| crystal | space group | case | theory | remark | vertical excitation energy from the defect level to the CBM, initial charge state -5 [eV] |
|---|---|---|---|---|---|
| monoclinic HfO₂ | P2₁/c, No. 14 | Tc incorporated on the Hf sublattice, spin state with total moment 1 μB for defect charge -4 and 0 μB for defect charge -5 | hybrid DFT (HSE06) | one charge is never the lowest (negative U); such energies were too low in their lab check | 1.48 |